formula  space group  functional  Δn  index of refraction (n)  experiment
triclinic O8 Se1 Te3  P-1, #2  r2SCAN, of the electrons alone, at long wavelengths  0.127  2.163  -
tetragonal Ag1 Ba2 La1 O12 Ti4  I4/mmm, #139  HSE06, of the electrons alone, at long wavelengths  0.029  2.358  -
cubic Ir1 K1 O6 Sr1 W1  F-43m, #216  r2SCAN+U, of the electrons alone, at long wavelengths  0.000  2.701  -
orthorhombic B1 Ca1 Ga1 O4  Ccc2, #37  r2SCAN, of the electrons alone, at long wavelengths  0.061  1.646  -
monoclinic Ba1 F4 O1 Ti1  C2/c, #15  r2SCANh, of the electrons alone, at long wavelengths  0.369  1.738  -
CaO2  I4/mmm  r2SCANh, of the electrons alone, at long wavelengths  0.060  1.751  refractive index 1.895 (tetragonal, at 589 nm)
hexagonal Nb3 O6 Sc1  P6<sub>3</sub>22, #182  r2SCAN, of the electrons alone, at long wavelengths  1.024  3.000  -
rhombohedral As1 Au1 Si1  R3m, #160  HSE06+D3, of the electrons alone, at long wavelengths  0.195  3.310  -
tetragonal Ca2 Hf1 N4 Zr1  I-4m2, #119  r2SCAN, of the electrons alone, at long wavelengths  0.326  3.057  -
tetragonal yttrium oxytelluride  I4/mmm, #139  r2SCANh, of the electrons alone, at long wavelengths  0.278  2.450  -
rhombohedral F6 Mg1 Mn1 Na2  R3, #146  HSE06, on the structure from r2SCAN+U, of the electrons alone, at long wavelengths  0.001  1.396  -
monoclinic Hf2 O6 Te1  P2<sub>1</sub>/c, #14  r2SCAN, of the electrons alone, at long wavelengths  0.084  2.186  -
trigonal C17 Si16  P31m, #157  r2SCAN, of the electrons alone, at long wavelengths  0.036  2.581  -
orthorhombic C1 Ca2 Mg2 N4  Pnma, #62  HSE06, of the electrons alone, at long wavelengths  0.157  2.051  -
HBO2  Cc  r2SCAN, of the electrons alone, at long wavelengths  0.086  1.641  HBO2 (metaborite, isometric): refractive index 1.618 (at 589 nm)
monoclinic tungsten trioxide  P2<sub>1</sub>/c, #14  r2SCAN+U, of the electrons alone, at long wavelengths  0.271  2.290  size of the birefringence 0.42 (single crystal, 298 K, maximum birefringence, modified Chaulnes method), refractive index 2.5 (single crystal, 298 K, mean of principal indices, modified Chaulnes method)
tetragonal Bi1 La1 O8 V2  I-4, #82  r2SCAN, of the electrons alone, at long wavelengths  0.127  2.324  -
triclinic Ca4 Hf1 O20 Si4 Ti3  P-1, #2  PBE0, of the electrons alone, at long wavelengths  0.148  1.901  -
orthorhombic Al1 As1 Ca1 O4  Ccc2, #37  r2SCAN, of the electrons alone, at long wavelengths  0.042  1.773  -
monoclinic Li1 Mg1 N4 Sc1 W1  Pc, #7  r2SCAN, of the electrons alone, at long wavelengths  0.163  2.411  -
calcite LuBO3  R-3c  r2SCAN, of the electrons alone, at long wavelengths  0.079  1.804  -
monoclinic La1 S3 Sb1  P2<sub>1</sub>/c, #14  r2SCANh, of the electrons alone, at long wavelengths  0.331  2.756  -
monoclinic Hf3 K2 O8  P2<sub>1</sub>/m, #11  HSE06, of the electrons alone, at long wavelengths  0.113  1.770  -
trigonal Ba1 Nb1 O6 Ta1  P3, #143  r2SCANh, of the electrons alone, at long wavelengths  0.255  1.916  -